DFT results

According to LC-ωPBE, SrAl2TeSe3 in No. 39 (remark: doubtful: it includes the strain energy of another functional's geometry) has a mixing energy relative to SrAl2Te4 and SrAl2Se4 in the P4/nbm structure of 16.79 meV atom⁻¹.